m-ZrO₂, carbon interstitial (Cᵢ), overall spin moment 1 μB when the defect charge is -1, 0 μB when it is -2, metastable arrangement when it is -1; HISS (remark: one charge is never the lowest (negative U); the host also self-traps holes; such values missed their lab check); emission bandwidth at 0 K for hole capture by a center of charge -2: 0.57 eV
baddeleyite-type HfO₂, sulfur–vacancy defect pair (S(O)–V(O)), 3-fold Hf-coordinated O site (mean distance 2.08 Å) and 3-fold Hf-coordinated O site (mean distance 2.08 Å), total magnetic moment 0 μB for q = +2 and 1 μB for q = +1, metastable configuration for q = +1; HISS (remark: it has rearranged away from the named sites; the host also self-traps holes; such values missed their lab check); emission bandwidth at 0 K for hole capture by a center of charge +1: 0.51 eV
cubic BAs, hydrogen interstitial (Hᵢ), M_tot = 0 μ_B at q = +1, M_tot = 1 μ_B at q = 0; DD-r2SCAN (remark: such values missed their lab check); emission bandwidth at 0 K for electron capture by a center of charge +1: 0.23 eV; emission bandwidth at 0 K for hole capture by a center of charge 0: 0.16 eV
beta-Si₃N₄, carbon–titanium defect pair (C(Si)–Ti(Si)), overall spin moment 0 μB when the defect charge is 0, 1 μB when it is -1, metastable arrangement when it is -1; r2SCAN meta-GGA (remark: such values missed their lab check); emission bandwidth at 0 K for electron capture by a center of charge 0: 0.54 eV; emission bandwidth at 0 K for hole capture by a center of charge -1: 0.55 eV
ZB InP, native phosphorus interstitial (Pᵢ), M_tot = 1 μ_B at q = 0, M_tot = 0 μ_B at q = -1; HSE06 hybrid DFT (remark: such values missed their lab check); emission bandwidth at 0 K for hole capture by a center of charge -1: 0.13 eV
zinc-blende GaAs (space group F-43m), tin–vacancy defect pair (Sn(Ga)–V(As)), M_tot = 0 μ_B at q = +2, M_tot = 1 μ_B at q = +1; DD-r2SCAN (remark: one charge is never the lowest (negative U); such values missed their lab check); emission bandwidth at 0 K for hole capture by a center of charge +1: 0.12 eV
C (space group Fd-3m), Ir on C's site, net spin 1 μB at charge 0 and 0 μB at charge -1; HSE06 hybrid DFT (remark: such values missed their lab check); emission bandwidth at 0 K for electron capture by a center of charge 0: 0.20 eV; emission bandwidth at 0 K for hole capture by a center of charge -1: 0.17 eV
α-Al₂O₃ (space group R-3c), rhenium-for-aluminum substitution (Re(Al)), M_tot = 1 μ_B at q = -1, M_tot = 0 μ_B at q = -2; r2SCAN meta-GGA (remark: such values missed their lab check); emission bandwidth at 0 K for hole capture by a center of charge -2: 0.69 eV
rutile TiO2 (space group P42/mnm), Tc on Ti's site, net spin 2 μB at charge +1 and 3 μB at charge 0; HISS (remark: depends on the cell's size; such values missed their lab check); emission bandwidth at 0 K for electron capture by a center of charge +1: 0.59 eV
4H-SiC (space group P63mc), P on Si's site next to a vacancy of Si, on the hexagonal site of Si and the quasi-cubic site of Si, net spin 2 μB at charge +1 and 3 μB at charge 0, in a metastable form at charge +1; HSE06 hybrid DFT (remark: the same atoms are lower as another defect; may be a broken-symmetry spin state; the spin is unsure; such values missed their lab check); emission bandwidth at 0 K for electron capture by a center of charge +1: 0.32 eV; emission bandwidth at 0 K for hole capture by a center of charge 0: 0.34 eV
diamond cubic Si (space group Fd-3m), Bi on Si's site next to interstitial Si, net spin 0 μB at charge +1 and 1 μB at charge 0, in a metastable form at charge +1; HISS (remark: it has rearranged away from the named sites; such values missed their lab check); emission bandwidth at 0 K for electron capture by a center of charge +1: 0.06 eV; emission bandwidth at 0 K for hole capture by a center of charge 0: 0.05 eV
beta-Ga₂O₃, nitrogen–vacancy defect pair (N(O)–V(Ga)), Ga site with 4 O neighbours at a mean 1.84 Å and O site with 3 Ga neighbours at a mean 1.87 Å, magnetic moment 0 μ_B at q = +2 and 1 μ_B at q = +1; HISS (remark: one charge is never the lowest (negative U); the same atoms are lower as another defect; it has rearranged away from the named sites; the host also self-traps holes; such values missed their lab check); emission bandwidth at 0 K for hole capture by a center of charge +1: 0.66 eV
zinc-blende SiGe, phosphorus–vacancy defect pair (P(Ge)–V(Si)), ordered compound, not a random alloy, M_tot(q = 0) = 1 μB, M_tot(q = -1) = 2 μB; HSE06 hybrid DFT (remark: the spin is unsure; such values missed their lab check); emission bandwidth at 0 K for electron capture by a center of charge 0: 0.09 eV; emission bandwidth at 0 K for hole capture by a center of charge -1: 0.07 eV
hexagonal La2O3 (space group P-3m1), Sb on La's site, net spin 1 μB at charge +1 and 0 μB at charge 0; DD-r2SCAN (remark: one charge is never the lowest (negative U); the host also self-traps holes; such values missed their lab check); emission bandwidth at 0 K for hole capture by a center of charge 0: 0.48 eV
InGaZnO4 (space group P2/m), Hf on In's site next to a vacancy of Ga, with its cations ordered, on the In site with 6 O neighbours at a mean 2.19 Å, net spin 3 μB at charge +3 and 2 μB at charge +2; HISS (remark: the same atoms are lower as another defect; the spin is unsure; an unsure charge correction; such values missed their lab check); emission bandwidth at 0 K for electron capture by a center of charge +3: 0.50 eV
rutile SnO₂ (space group P4₂/mnm), osmium-for-tin substitution (Os(Sn)), overall spin moment 2 μB when the defect charge is +2, 3 μB when it is +1, metastable arrangement when it is +2; HSE06 hybrid DFT (remark: such values missed their lab check); emission bandwidth at 0 K for electron capture by a center of charge +2: 0.53 eV
hexagonal BN, boron vacancy (V(B)), overall spin moment 1 μB when the defect charge is -2, 0 μB when it is -3, metastable arrangement when it is -3; HSE06 hybrid DFT (remark: an unsure charge correction; such values missed their lab check); emission bandwidth at 0 K for hole capture by a center of charge -3: 0.46 eV
bixbyite In₂O₃ (space group Ia-3), nitrogen–vacancy defect pair (N(O)–V(O)), overall spin moment 1 μB when the defect charge is +2, 0 μB when it is +1, metastable arrangement when it is +2; HSE06 hybrid DFT (remark: one charge is never the lowest (negative U); such values missed their lab check); emission bandwidth at 0 K for electron capture by a center of charge +2: 0.46 eV
HfZrO4 (space group Pc), Au on Hf's site, net spin 1 μB at charge 0 and 0 μB at charge -1; HSE06 hybrid DFT (remark: such values missed their lab check); emission bandwidth at 0 K for electron capture by a center of charge 0: 0.52 eV
cubic ZnS, chromium-for-zinc substitution (Cr(Zn)), M_tot = 3 μ_B at q = +1, M_tot = 4 μ_B at q = 0; r2SCAN meta-GGA (remark: such values missed their lab check); emission bandwidth at 0 K for electron capture by a center of charge +1: 0.24 eV; emission bandwidth at 0 K for hole capture by a center of charge 0: 0.22 eV
hexagonal GaN, iron–hydrogen defect pair (Fe(Ga)–Hᵢ), overall spin moment 5 μB when the defect charge is +1, 4 μB when it is 0, metastable arrangement when it is 0; DD-r2SCAN (remark: a lower electronic state was found; such values missed their lab check); emission bandwidth at 0 K for electron capture by a center of charge +1: 0.45 eV; emission bandwidth at 0 K for hole capture by a center of charge 0: 0.36 eV
wurtzite AlN (space group P63mc), Os on Al's site, net spin 1 μB at charge 0 and 2 μB at charge -1; DD-r2SCAN (remark: such values missed their lab check); emission bandwidth at 0 K for electron capture by a center of charge 0: 0.55 eV; emission bandwidth at 0 K for hole capture by a center of charge -1: 0.54 eV
quartz (SiO₂) (space group P3₂21), aluminum–germanium defect pair (Al(Si)–Ge(Si)), M_tot = 1 μ_B at q = 0, M_tot = 0 μ_B at q = -1; HISS (remark: such values missed their lab check); emission bandwidth at 0 K for electron capture by a center of charge 0: 0.74 eV
C-type Y₂O₃, yttrium vacancy (V(Y)), Y site with O coordination number 6 and average bond distance 2.28 Å, supercell moment 3 μB for charge +2, 2 μB for charge +1; HISS (remark: the spin is unsure; such values missed their lab check); emission bandwidth at 0 K for electron capture by a center of charge +2: 0.58 eV